DFT results

| Crystal | System | Method | Remark | TS bond length of the new Al-N bond [angstrom] | TS bond length of the new H-O bond [angstrom] | TS bond length of the new H-Br bond [angstrom] | TS bond length of the scissile N-H bond [angstrom] | TS bond length of the scissile O-H bond [angstrom] | TS bond length of the scissile Al-Br bond [angstrom] |
|---|---|---|---|---|---|---|---|---|---|
| α-cristobalite SiO2(101) with 4.9 single silanols per nm² | reaction O-AlBr2* + NH3 → O-AlBr(NH2)* + HBr (co-reactant's ligand exchange; following O-H* + AlBr3 → O-AlBr2* + HBr; the grafted Al is bonded to one O and one OH of the surface), 1.63 nm² cell | r²SCAN+rVV10 | the saddle covers only part of the step; the saddle may be that of another motion | 1.79 | 0.98 | 1.90 | 2.87 | 1.07 | 2.40 |